Calculated properties

With r2SCAN+rVV10, we obtain for a single P adatom on bare monoclinic HfO2(-111) a distance to the nearest O atom (at its lowest site) of 1.68 Å, a height above the clean surface's outermost atom (at its lowest site) of 1.48 Å, a Bader charge (at its lowest site) of 0.28 e and a magnitude of its Hirshfeld spin moment (at its lowest site) of 0.78 μB.